With PET-OMat-S (machine-learned potential), we obtain for SrGaTaO₅ (C2/c, monoclinic) (uniaxial strain ε = -0.75% along [010]) an atomic volume of 14.1 Å³/atom.
Calculations on CdBi₂O₆ (C2/m, monoclinic) with MACE-MPA-0 (machine-learned potential) (remark: without LO-TO splitting) yield a maximum zone-center phonon frequency (no LO-TO splitting) of 496 cm⁻¹.
With r2SCAN, we obtain for CaFeRhP2 (F222) (I-4m2 order) an electronic DOS in a window of about ±0.4 eV centered on the Fermi energy of 0.443 states/eV per atom.
Calculations on K2Ta2Se3S (P3m1) with PET-OMat-S (machine-learned potential) yield an arithmetic mean of the Voigt and Reuss shear moduli of 38.65 GPa, a polycrystalline Young's modulus (Hill) of 96.47 GPa, an elastic stiffness constant C11 of 116.5 GPa, an elastic stiffness constant C12 of 49.64 GPa, an elastic stiffness constant C13 of 28.52 GPa and an elastic stiffness constant C33 of 128.4 GPa.
With HSE06, we obtain for pyrochlore Bi2Sn2O7 (Fd-3m) (-2% biaxial strain in the (110) plane) a calculated band gap E_g of 3.79 eV. Experiment gives unstrained Bi2Sn2O7 (phase not stated) an optical gap of 2.79 eV (powder, direct-transition Tauc plot, UV-vis diffuse reflectance).
With TASK, we obtain for Cu₂CdSnSe₄ (Aem2, orthorhombic) an electronic DOS in a window of about ±0.4 eV centered on the Fermi energy of 0.272 states/eV per atom.
Calculations on cubic perovskite BaNbO₃ with PBEsol+DMFT yield a largest persistent d-electron local moment in the paramagnet of 0.183 μ_B, a largest equal-time local magnetic moment of any d shell of 1.487 μ_B and a quasiparticle mass renormalization of 1.236.
With PBEsol+D3(BJ), we obtain for C₃H₉ClSn (P2₁/m, monoclinic) (P = 1 GPa) a calculated band gap E_g of 4.76 eV.
With PET-OMat-S (machine-learned potential), we obtain for LaRu₂FeO₆ (R3, rhombohedral) a lowest zone-center optical phonon frequency (negative if imaginary) of 80.17 cm⁻¹.
Calculations on BeZn₃SSe₃ (Cm, monoclinic) with HSE06 yield a calculated minimum vertical band gap of 2.971 eV.
With PBEsol, we obtain for NbCo4Ti5 (P4/mmm) (at 9 GPa) an electronic DOS in a window of about ±0.2 eV centered on the Fermi energy of 1.047 states/eV per atom, a largest local spin magnetic moment μ_spin of 0.000 μ_B and a degree of spin polarisation around E_F of 4.07 %.
With r2SCAN, we obtain for Hf₃Zr₃GeSi₂ (P6̄2m, hexagonal) (constrained to the Hf₃Ti₃GeSi₂ lattice) a mean nearest-neighbor separation of 2.669 Å and a ⟨d_NN⟩ (Zr site, 12-fold coordination) of 2.926 Å.
Calculations on Co2Au2CuSb (P-6m2) with PBEsol yield an electronic DOS in a window of about ±0.2 eV centered on the Fermi energy of 1.095 states/eV per atom, a degree of spin polarisation around E_F of -49.36 % and a largest local spin magnetic moment μ_spin of 1.372 μ_B.
Calculations on CO₂-III (P = 0.5 GPa) with HISS yield an electron effective mass of 0.71 m0.
Calculations on NbNi₂Al (P4/mmm, tetragonal) (constrained to the NbPd₂Al lattice) with r2SCAN yield a mean nearest-neighbor separation of 2.673 Å and a ⟨d_NN⟩ (Ni site, 12-fold coordination) of 2.782 Å.
With GLLB-SC, we obtain for HfSiO₄ (I4₁/amd, tetragonal) (uniaxial strain ε = -0.5% along [001]) (remark: doubtful: the result may have an error that comes from the set-up or the analysis) an electron effective mass of 2.10 m0.
Calculations on ordered ZnSe₀.₂Te₀.₈ (Cm, monoclinic) (uniaxial strain ε = +2% along [001]) with r2SCAN yield an electron effective mass of 0.11 m0.
With HSE06, we obtain for V₂CrMn (Fm3̄m, cubic) an atomic volume of 11.7 Å³/atom.
Calculations on ordered Pt₃In₀.₅Al₀.₅ (P4/mmm, tetragonal) with SG4 yield an electronic DOS in a window of about ±0.2 eV centered on the Fermi energy of 0.709 states/eV per atom.
With rVV10, we obtain for C₅H₄O₃ (P2₁/c, monoclinic) (P = 2 GPa) a calculated minimum vertical band gap of 3.225 eV.
With MACE-MPA-0 (machine-learned potential), we obtain for Ba₃SrAu₂O (C2/m, monoclinic) (uniaxial strain ε = +1% along [010]) an atomic volume of 33.5 Å³/atom.
With HSE12s+SOC, we obtain for LiAgPb₂S₃ (Cm, monoclinic) an atomic volume of 24.4 Å³/atom.
With r2SCAN, we obtain for Cs₂ReF₆ (P3̄m1, trigonal) an a-axis length of 6.298 Å, a cell parameter along the c axis of 4.942 Å, a mass density of 5.537 g/cm3, a mean nearest-neighbor separation of 2.228 Å, a minimum first-shell distance around F of 1.976 Å and a maximum first-shell bond length around fluorine of 1.976 Å. In experiments on it, a = 6.32, c = 4.99 Å (trigonal).
With EAM (force field), we obtain for Ag₇Pb (Fm3̄m, cubic) an atomic volume of 18.7 Å³/atom.
With SevenNet-0 (machine-learned potential), we obtain for InAlTe3 (Pm-3m) an atomic volume of 34.2 Å³/atom.
With r2SCAN, we obtain for PdZrF₆ (R3̄, rhombohedral) (P = 4.5 GPa) a calculated band gap E_g of 0.00 eV.
Calculations on PbZrSi₂O₇ (C2, monoclinic) (constrained to the CaZrSi₂O₇ lattice) with MS2 yield an electron effective mass of 1.04 m0.
Calculations on Mg2Hg3Te5 (I-4m2) with LDA yield a calculated minimum vertical band gap of 0.472 eV.
With LDA, we obtain for NpRh₂Ge₂ (I4/mmm, tetragonal) (uniaxial strain ε = +3% along [001]) a magnetization M of 0.81 μ_B/atom.
With r²SCAN+D3(BJ), we obtain for W₃ReS₇Te (P3m1, trigonal) an electronic DOS in a window of about ±0.4 eV centered on the Fermi energy of 0.289 states/eV per atom.
With PET-OMat-S (machine-learned potential), we obtain for Sn₃Si₄C₃ (R3m, rhombohedral) a bulk elastic modulus of 85 GPa.
With r2SCAN, we obtain for ZrSnSi₂O₈ (I4̄, tetragonal) (ε_biax = -1.5% in the (001) plane) (remark: doubtful) a hole effective mass (harmonic mean over directions) of 1.723 m0.